BaFe2O4 (Cmc21, no. 36) | r²SCAN+U | largest atom-resolved magnetic moment 3.67 μ_B | magnetisation μ_0M 0.00 T | ferromagnetic stabilization energy relative to the lowest competing magnetic order -313 meV per magnetic atom [expt.: ordered moment = 4.58 μB (for Fe)]
BaPdH3 (P63/mmc) | r2SCAN | formation energy from the elements -0.43 eV per atom
ScZrAsP (P4/mmm) | r2SCAN | shear modulus μ 75 GPa | Young modulus 185 GPa
GaIrNb2Zn2 (Cmcm, no. 63) | r2SCAN | net spin moment 0.00 μB/atom
Br2Mg2Te (R-3m, no. 166) | vdW-DF-cx | mass per unit volume 4.12 g/cm³
Rb2Se3 (Cmc21, no. 36), gap: G0W0, wavelength: 480, thickness: 500 | r²SCAN+rVV10 with independent particles and G0W0's gap, at long wavelengths | n(0) (IPA) 2.18 | independent-particle birefringence Δn in the long-wavelength limit 0.566
cubic CMo (Fm-3m, no. 225) | PBE | formation energy from the elements 0.17 eV per atom [expt.: CMo (simple hexagonal, P-6m2): formation enthalpy = -8.4 kJ/mol (298 K)]
HoGa2 (P6/mmm) | r2SCAN (remark: 4f moments left out) | net spin moment 0.00 μB/atom
CuGaZr (P63mc, no. 186) | PBE | net spin moment 0.00 μB/atom
Ba4Mn3NbO12 (R-3m) | r2SCAN | mass per unit volume 6.24 g/cm³ | E_coh 5.69 eV per atom
Cl6ReV (Pmn21, no. 31) | r²SCAN+U | mass per unit volume 3.58 g/cm³ | E_hull (compound itself excluded from the hull) 21 meV/atom
HfI5Na (C2/m, no. 12) | r2SCAN | mass per unit volume 4.70 g/cm³ | E_hull (compound itself excluded from the hull) 9 meV/atom | E_coh 3.13 eV per atom